Crystal; Space group; Case; Theory; Result
Co4Zr3Ge4; Immm; -2.4% biaxial strain in the (001) plane, other dimensions held; DFT (PBEsol); "density of states within about 0.4 eV of the Fermi energy 0.683 states/eV per atom; strain-induced change in total energy 23.59 meV/atom; avg. in-plane stress (+ = tension) -11.60 GPa"
InHf2C MAX phase; -; -; HSE06 hybrid DFT; mean atomic volume 17.6 Å3/atom
Co2MoTa3; Fmm2; -; PET-OMat-S (machine-learned potential); mean atomic volume 15.2 Å3/atom
zinc-blende BeSe; F-43m; -; r2SCAN meta-GGA; "direction-averaged lattice contribution to the thermal conductivity at room temperature 102.5 W/m·K; orientation-averaged phonon thermal conductivity at room temperature for isotopically pure material 245.1 W/m·K"